Sr2SSe (space group R-3m) by DFT-PBEsol => lowest optical phonon at the zone centre (negative if imaginary) 103.2 cm⁻¹, mean lattice thermal conductivity at 300 K 7.146 W/(m K), lattice thermal conductivity across the c axis at 300 K 7.055 W/(m K), lattice thermal conductivity along the c axis at 300 K 7.328 W/(m K), mean lattice thermal conductivity at 300 K with a single isotope of each element 7.296 W/(m K)
YAl3O6 (space group R3), +0.75% uniaxial strain along [0001] by DFT-PBEsol => lowest optical phonon at the zone centre (negative if imaginary) 163.2 cm⁻¹, mean electronic relative permittivity 3.760, long-wavelength refractive index (mean over directions) 1.939, birefringence (extraordinary less ordinary index) -0.037
Ag2Tl2S3Se (space group C2) by PET-MAD-S 1.6 (machine-learned potential) => lowest optical phonon at the zone centre (negative if imaginary) 21.95 cm⁻¹
MgSrF2 (space group R-3m) by PET-MAD-S 1.6 (machine-learned potential) => lowest optical phonon at the zone centre (negative if imaginary) 107.9 cm⁻¹
Zr2Co3Al (space group R-3m) by PET-OMat-S (machine-learned potential) => lowest optical phonon at the zone centre (negative if imaginary) 94.08 cm⁻¹
Al4BAs4Sb (space group R3m) by DFT-PBEsol => lowest optical phonon at the zone centre (negative if imaginary) 41.01 cm⁻¹
In2AlSb3 (space group C2221) by DFT (r2SCAN) => lowest optical phonon at the zone centre (negative if imaginary) 42.27 cm⁻¹, mean lattice thermal conductivity at 300 K 11.45 W/(m K), mean lattice thermal conductivity at 300 K with a single isotope of each element 11.50 W/(m K)
Ta2CoRu5 (space group I4/mmm), at p = 6 GPa by DFT (r2SCAN) => lowest optical phonon at the zone centre (negative if imaginary) 68.57 cm⁻¹
PH2F3 (space group Cmcm), at p = 0.5 GPa by PBEsol+D3 => lowest optical phonon at the zone centre (negative if imaginary) 22.85 cm⁻¹
Ga4AlN4As (space group I-4m2), at p = 5 GPa by DFT-PBEsol => lowest optical phonon at the zone centre (negative if imaginary) 65.91 cm⁻¹
Mg2Zn2SeTe3 (space group P-4m2), lattice parameters set to Cd2Zn2SeTe3 values by DFT-PBEsol => lowest optical phonon at the zone centre (negative if imaginary) 39.42 cm⁻¹
Fe6GaGe (space group P4/mmm) by DFT (r2SCAN) => lowest optical phonon at the zone centre (negative if imaginary) 153.3 cm⁻¹
Li2HfWO6 (space group R-3) by DFT (r2SCAN) => lowest optical phonon at the zone centre (negative if imaginary) 112.7 cm⁻¹, mean electronic relative permittivity 4.874, long-wavelength refractive index (mean over directions) 2.208, birefringence (extraordinary less ordinary index) 0.053
AlRhF6 (space group R-3), +3% uniaxial strain along [1-100], other dimensions held by DFT-PBEsol => lowest optical phonon at the zone centre (negative if imaginary) 142.2 cm⁻¹, mean electronic relative permittivity 2.934, long-wavelength refractive index (mean over directions) 1.713
CsLi2BiBr6 (space group R-3), -1% equibiaxial strain in (10-10) by DFT (r2SCAN) => lowest optical phonon at the zone centre (negative if imaginary) 30.85 cm⁻¹, mean electronic relative permittivity 3.060, long-wavelength refractive index (mean over directions) 1.749
alpha-carbon monoxide, at p = 1.5 GPa by PET-OMat-S+D3(BJ) (machine-learned potential) => lowest optical phonon at the zone centre (negative if imaginary) 96.17 cm⁻¹
VNi6Cd (space group P4/mmm) by DFT-PBEsol => lowest optical phonon at the zone centre (negative if imaginary) 116.8 cm⁻¹
MgS (magnesium sulphide) (space group P63mc), at p = 10 GPa by DFT (r2SCAN) => lowest optical phonon at the zone centre (negative if imaginary) 17.56 cm⁻¹, mean electronic relative permittivity 3.835, long-wavelength refractive index (mean over directions) 1.958, birefringence (extraordinary less ordinary index) 0.003; vs measured: MgS (B1, Fm-3m) at ambient pressure: refractive index 2.271 (at 589 nm); MgS (rock-salt, Fm-3m) at ambient pressure: electronic permittivity 5.11
InAl3Sb2P2 (space group P3m1) by DFT (r2SCAN) => lowest optical phonon at the zone centre (negative if imaginary) 42.63 cm⁻¹
IrRhPt10 (space group I4/mmm), at 4.5 GPa by DFT-PBEsol => lowest optical phonon at the zone centre (negative if imaginary) 55.27 cm⁻¹
MgCo3Al2 (space group P4/mmm) by PET-OMat-S (machine-learned potential) => lowest optical phonon at the zone centre (negative if imaginary) 149.4 cm⁻¹
Ta5W (space group P-3m1), at p = 8 GPa by DFT (r2SCAN) => lowest optical phonon at the zone centre (negative if imaginary) 107.9 cm⁻¹
AlZn3GaSe6 (space group R3m) by BEEF-vdW => lowest optical phonon at the zone centre (negative if imaginary) 27.27 cm⁻¹
In3Al2P5 (space group I-4m2) by PET-OMat-S (machine-learned potential) => lowest optical phonon at the zone centre (negative if imaginary) 57.56 cm⁻¹, mean lattice thermal conductivity at 300 K 24.74 W/(m K), lattice thermal conductivity across the c axis at 300 K 30.20 W/(m K), mean lattice thermal conductivity at 300 K with a single isotope of each element 24.81 W/(m K)
Nb2CrZn (space group P4/mmm) by DFT-PBEsol => lowest optical phonon at the zone centre (negative if imaginary) 124.7 cm⁻¹
LiYTe2 (space group I41/amd) by r2SCAN+D3(BJ)-ATM => lowest optical phonon at the zone centre (negative if imaginary) 52.91 cm⁻¹
Y2ScRh3Ni3In3 (space group Imm2), +1% equibiaxial strain in (010) by DFT-PBEsol => lowest optical phonon at the zone centre (negative if imaginary) 53.25 cm⁻¹
A15 Ta3Au (space group Pm-3n), +1% uniaxial strain along [001] by DFT (r2SCAN) => lowest optical phonon at the zone centre (negative if imaginary) 71.73 cm⁻¹
AuPS2 (space group Pm), (100) biaxial strain, ε∥ = +2%, ε⊥ = 0 by PET-MAD-S 1.6+D3(BJ) (machine-learned potential) => lowest optical phonon at the zone centre (negative if imaginary) 91.96 cm⁻¹
Ba2GeO4 (barium orthogermanate) (space group I4/mmm) by rigid-ion Morse (force field) => lowest optical phonon at the zone centre (negative if imaginary) 101.9 cm⁻¹
NiB4 (space group R-3m) by hybrid DFT (HSE06) => lowest optical phonon at the zone centre (negative if imaginary) 286.1 cm⁻¹
Zn4S2SeTe (space group I-4) by Stillinger-Weber (force field) => lowest optical phonon at the zone centre (negative if imaginary) 114.3 cm⁻¹